transition-state theory on rev-vdW-DF2//r2SCAN+rVV10 run on a-Si3N4 surface bearing 4.3 NH2 groups and 4.3 NH groups per nm², reaction N-H* + Ru(acac)3 → N-Ru(acac)2* + Hacac (Ru(acac)3 = tris(acetylacetonato)ruthenium) at a full inhibitor layer of acetic acid (bound by AcOH + NH2* → C2H3O2* + NH3; 4.3 per nm²), supercell area 1.16 nm², p_gas = 10 Pa (remark: not checked against measurements; crowded by its periodic images; from a constrained structure, not a true saddle; its edge-sharing tetrahedra may be unusually reactive; one patch of a glass that a learned potential made; the final products' energy is unknown; the slab has a lower form; with estimated vibrations) finished: log10 of the net rate per site in s⁻¹, ignoring competing reactions (150 °C) = -43.1, log10 of the net rate per site in s⁻¹, ignoring competing reactions (250 °C) = -35.6, log10 of the net rate per site in s⁻¹, ignoring competing reactions (350 °C) = -30.5
transition-state theory on r2SCAN+rVV10 run on a-Al2O3 with a surface OH coverage of 7.2 per nm², reaction O-H* + AlMe2(OiPr) → O-AlMe2* + iPrOH (AlMe2(OiPr) = isopropoxodimethylaluminium) at a full inhibitor layer of aniline (bound by aniline + OH* → C6H6N* + H2O; 4.5 per nm²), supercell area 1.11 nm², p_gas = 10 Pa (remark: not checked against measurements; a higher saddle may lie on the way; one patch of a glass that a learned potential made; the slab has a lower form; with estimated vibrations) finished: log10 of the net rate per site in s⁻¹, ignoring competing reactions (150 °C) = -31.0, log10 of the net rate per site in s⁻¹, ignoring competing reactions (250 °C) = -25.6, log10 of the net rate per site in s⁻¹, ignoring competing reactions (350 °C) = -21.9
transition-state theory on r2SCAN+rVV10 run on clean ruthenium (0001) surface, reaction Ru(EtCp)(dmpd) → C14H19Ru* + H* (by C-H scission; Ru(EtCp)(dmpd) = (2,4-dimethylpentadienyl)(ethylcyclopentadienyl)ruthenium) at a full inhibitor layer of acetic acid (bound by AcOH → C2H3O2* + ½ H2; 7.6 per nm²), less one molecule per cell,, supercell area 1.57 nm², p_gas = 10 Pa (remark: not checked against measurements; a product has no bond to the surface, and might desorb; assumes that the H is carried off; with estimated vibrations) finished: log10 of the net rate per site in s⁻¹, ignoring competing reactions (150 °C) = -12.3, log10 of the net rate per site in s⁻¹, ignoring competing reactions (250 °C) = -10.2, log10 of the net rate per site in s⁻¹, ignoring competing reactions (350 °C) = -8.7
transition-state theory on r2SCAN+rVV10 run on Cl-terminated α-cristobalite SiO2(101) (4.9 Cl/nm²), reaction HfCl4 → HfCl3* + Cl* (opening one of the surface's Si-O bonds), supercell area 1.63 nm², p_gas = 10 Pa (remark: this method missed its lab check on sticking probabilities; the product can fall back, so it assumes a further step that takes 1 s) finished: log10 of the net rate per site in s⁻¹, ignoring competing reactions (150 °C) = -32.3, log10 of the net rate per site in s⁻¹, ignoring competing reactions (250 °C) = -28.6, log10 of the net rate per site in s⁻¹, ignoring competing reactions (350 °C) = -26.1, log10 of the net rate per site in s⁻¹, ignoring competing reactions (450 °C) = -24.3
transition-state theory on ωB97M-V//r2SCAN+rVV10 run on amorphous HfO2 with 6.7 OH per nm², reaction HfCl4 → HfCl3* + Cl* at a full inhibitor layer of (dimethylamino)trimethylsilane (bound by SiMe3(NMe2) + H* → SiC3H9* + C2H7N; 2.5 per nm²), 1.19 nm² cell, gas at 10 Pa (remark: not checked against measurements; a higher saddle may lie on the way; from a constrained structure, not a true saddle; one patch of a glass that a learned potential made; the product can fall back, so it assumes a further step that takes 1 s; with estimated vibrations) finished: log10 of the net rate per site in s⁻¹, ignoring competing reactions (150 °C) = 2.5, log10 of the net rate per site in s⁻¹, ignoring competing reactions (250 °C) = 2.2, log10 of the net rate per site in s⁻¹, ignoring competing reactions (350 °C) = 0.1
transition-state theory on rev-vdW-DF2//r2SCAN+rVV10 run on clean tungsten (110) surface, reaction [S]* + AlCl3 → Cl* + [S]AlCl2* at a full inhibitor layer of butanethiol (bound by BuSH → C4H9* + S* + ½ H2; 2.7 per nm²), supercell area 1.48 nm², p_gas = 10 Pa (remark: not checked against measurements; an unconfirmed saddle; the product can fall back, so it assumes a further step that takes 1 s; with estimated vibrations) finished: log10 of the net rate per site in s⁻¹, ignoring competing reactions (150 °C) = -11.9, log10 of the net rate per site in s⁻¹, ignoring competing reactions (250 °C) = -9.6, log10 of the net rate per site in s⁻¹, ignoring competing reactions (350 °C) = -8.2
transition-state theory on optB88-vdW//r2SCAN+rVV10 run on clean molybdenum (110) surface, reaction Hhfac → hfac* + H* (by O-H scission; Hhfac = hexafluoroacetylacetone (enol)), supercell area 1.12 nm², p_gas = 10 Pa (remark: r2SCAN+rVV10 missed its lab check on sticking probabilities; a lower path may exist; with estimated vibrations) finished: log10 of the net rate per site in s⁻¹, ignoring competing reactions (150 °C) = 4.1, log10 of the net rate per site in s⁻¹, ignoring competing reactions (250 °C) = 4.2, log10 of the net rate per site in s⁻¹, ignoring competing reactions (350 °C) = 4.2, log10 of the net rate per site in s⁻¹, ignoring competing reactions (450 °C) = 4.1
transition-state theory on optB88-vdW//r2SCAN+rVV10 run on native oxide of tungsten, modeled as amorphous WO3 with 4.1 OH per nm², reaction H2 → H* + H*, supercell area 1.46 nm², p_gas = 10 Pa (remark: r2SCAN+rVV10 missed its lab check on barriers; one patch of a glass that a learned potential made; the product can fall back, so it assumes a further step that takes 1 s; with estimated vibrations) finished: log10 of the net rate per site in s⁻¹, ignoring competing reactions (150 °C) = -22.9, log10 of the net rate per site in s⁻¹, ignoring competing reactions (250 °C) = -20.4, log10 of the net rate per site in s⁻¹, ignoring competing reactions (350 °C) = -18.8, log10 of the net rate per site in s⁻¹, ignoring competing reactions (450 °C) = -17.6
transition-state theory on HSE06-D3(BJ)//r2SCAN+rVV10 run on m-ZrO2(-111) hydroxylated with 4.5 bridging OH nm⁻², reaction O-[C3H9Si]* + HfCl4 → O-HfCl3* + [C3H9Si]Cl at a full inhibitor layer of (dimethylamino)trimethylsilane (bound by SiMe3(NMe2) + H* → SiC3H9* + C2H7N; 3.0 per nm²), less one molecule per cell,, supercell area 1.33 nm², p_gas = 10 Pa (remark: not checked against measurements; with estimated vibrations) finished: log10 of the net rate per site in s⁻¹, ignoring competing reactions (150 °C) = -3.4, log10 of the net rate per site in s⁻¹, ignoring competing reactions (250 °C) = -0.2, log10 of the net rate per site in s⁻¹, ignoring competing reactions (350 °C) = 1.9
transition-state theory on r2SCAN+rVV10 run on a-TiO2 with a surface OH coverage of 4.1 per nm², reaction MoCl5 → MoCl4* + Cl* at a full inhibitor layer of butanethiol (bound by BuSH + OH* → C4H9S* + H2O; 2.7 per nm²), less one molecule per cell,, supercell area 1.46 nm², p_gas = 10 Pa (remark: not checked against measurements; from a constrained structure, not a true saddle; one patch of a glass that a learned potential made; the product can fall back, so it assumes a further step that takes 1 s; the top may be a constrained point on the way into the layer; with estimated vibrations) finished: log10 of the net rate per site in s⁻¹, ignoring competing reactions (250 °C) = -2.1, log10 of the net rate per site in s⁻¹, ignoring competing reactions (400 °C) = -3.0, log10 of the net rate per site in s⁻¹, ignoring competing reactions (550 °C) = -5.0
transition-state theory on rev-vdW-DF2//r2SCAN+rVV10 run on clean platinum (111) surface, reaction MoO2Cl2 → MoO2Cl* + Cl* at a full inhibitor layer of (dimethylamino)trimethylsilane (bound by SiMe3(NMe2) → SiC5H14N* + ½ H2; 1.8 per nm²), supercell area 1.67 nm², p_gas = 10 Pa (remark: not checked against measurements; the product can fall back, so it assumes a further step that takes 1 s; with estimated vibrations) finished: log10 of the net rate per site in s⁻¹, ignoring competing reactions (250 °C) = -6.3, log10 of the net rate per site in s⁻¹, ignoring competing reactions (400 °C) = -7.8, log10 of the net rate per site in s⁻¹, ignoring competing reactions (550 °C) = -8.7
transition-state theory on rev-vdW-DF2//r2SCAN+rVV10 run on clean TiN (100) facet, reaction Zr(NMe2)4 → C8H23N4Zr* + H* (by C-H scission, on the surface's metal atoms; Zr(NMe2)4 = tetrakis(dimethylamido)zirconium) at a full inhibitor layer of aniline (bound by aniline → C6H6N* + ½ H2; 4.5 per nm²), supercell area 1.78 nm², p_gas = 10 Pa (remark: not checked against measurements; a higher saddle may lie on the way; an unconfirmed saddle; assumes that the H is carried off; its electronic state is in doubt; with estimated vibrations) finished: log10 of the net rate per site in s⁻¹, ignoring competing reactions (150 °C) = -37.7, log10 of the net rate per site in s⁻¹, ignoring competing reactions (250 °C) = -31.9, log10 of the net rate per site in s⁻¹, ignoring competing reactions (350 °C) = -28.0
transition-state theory on rev-vdW-DF2//r2SCAN+rVV10 run on clean copper (111) surface, reaction [C6H6N]* + HfCpCl3 → Cl* + [C6H6N]Hf(C5H5)Cl2 (HfCpCl3 = trichloro(cyclopentadienyl)hafnium) at a full inhibitor layer of aniline (bound by aniline → C6H6N* + ½ H2; 5.4 per nm²), supercell area 1.48 nm², p_gas = 10 Pa (remark: not checked against measurements; a surface atom is drawn up, over an unknown barrier; an inhibitor lifts off the surface, over an unknown barrier; from a constrained structure, not a true saddle; includes a rearrangement of the surface; the separated products may be too high; the top may be a constrained point on the way into the layer; the true top may be higher; with estimated vibrations) finished: log10 of the net rate per site in s⁻¹, ignoring competing reactions (150 °C) = -14.8, log10 of the net rate per site in s⁻¹, ignoring competing reactions (250 °C) = -12.2, log10 of the net rate per site in s⁻¹, ignoring competing reactions (350 °C) = -10.4
transition-state theory on r2SCAN+rVV10 run on a-Ta2O5 with a surface OH coverage of 4.7 per nm², reaction [C2H3O2]H* + Hf(NMe2)4 → [C2H3O2]Hf(NMe2)3* + HNMe2 (Hf(NMe2)4 = tetrakis(dimethylamido)hafnium) at a full inhibitor layer of acetic acid (bound by AcOH + OH* → C2H3O2* + H2O; 3.9 per nm²), supercell area 1.27 nm², p_gas = 10 Pa (remark: not checked against measurements; an upper limit; one patch of a glass that a learned potential made; the slab has a lower form; with estimated vibrations) finished: log10 of the net rate per site in s⁻¹, ignoring competing reactions (150 °C) = 4.1, log10 of the net rate per site in s⁻¹, ignoring competing reactions (250 °C) = 4.1, log10 of the net rate per site in s⁻¹, ignoring competing reactions (350 °C) = 4.0
transition-state theory on optB88-vdW//r2SCAN+rVV10 run on Si(100)-(2×1), with one Cl on each dimer atom, reaction Cl* + aniline → NHPh* + HCl, 1.18 nm² cell, gas at 10 Pa (remark: r2SCAN+rVV10 missed its lab check on sticking probabilities; the saddle may be that of another motion) finished: log10 of the net rate per site in s⁻¹, ignoring competing reactions (150 °C) = -5.1, log10 of the net rate per site in s⁻¹, ignoring competing reactions (250 °C) = -4.4, log10 of the net rate per site in s⁻¹, ignoring competing reactions (350 °C) = -3.8, log10 of the net rate per site in s⁻¹, ignoring competing reactions (450 °C) = -3.4